transition-state theory on r2SCAN+rVV10 predicts that the reaction O-H* + PCl3 → O-PCl2* + HCl on methylated amorphous SiO2 with 2.8 × 10¹⁴ Si-CH3/cm² and 1.4 × 10¹⁴ OH/cm² (SiOCH model) (A = 1.45 nm², P = 10 Pa) (remark: not checked against measurements; one patch of a glass that a learned potential made; the slab may have a lower form) has a kB T² d ln k_des/dT for the gaseous product at 250 °C of 0.19 eV, a log10 of the prefactor of desorption of the gaseous product in s⁻¹ at 250 °C of 14.0 and a log10 of the desorption rate constant of the gaseous product in s⁻¹ at 250 °C of 12.2.
transition-state theory on HSE06-D3(BJ)//r2SCAN+rVV10 gives the reaction O-H* + Si(nPr)(OMe)3 → O-Si(nPr)(OMe)2* + MeOH (Si(nPr)(OMe)3 = trimethoxy(propyl)silane) on amorphous HfO2 with 6.7 OH per nm² (1.19 nm² cell, gas at 10 Pa) (remark: not checked against measurements; one patch of a glass that a learned potential made; other bonds change too) a kB T² d ln k_des/dT for the gaseous product at 250 °C of 0.69 eV and a log10 of the desorption rate constant of the gaseous product in s⁻¹ at 250 °C of 10.8.
transition-state theory on r2SCAN+rVV10 predicts that the reaction Mo(PhEt)* + H2 → Mo(H2)* + PhEt (with further changes of bonds, with the co-reactant's H-H bond parted) on amorphous Si3N4 with 4.3 NH2 and 4.3 NH per nm², carrying the product of Mo(PhEt)2 → Mo(PhEt)* + PhEt (A = 1.16 nm², P = 10 Pa) (remark: not checked against measurements; its edge-sharing tetrahedra may be unusually reactive; one patch of a glass that a learned potential made; other bonds change too; the precursor's own reaction is doubtful; the slab has a lower form) has a kB T² d ln k_des/dT for the gaseous product at 250 °C of 0.51 eV, a log10 of the prefactor of desorption of the gaseous product in s⁻¹ at 250 °C of 17.3 and a log10 of the desorption rate constant of the gaseous product in s⁻¹ at 250 °C of 12.4.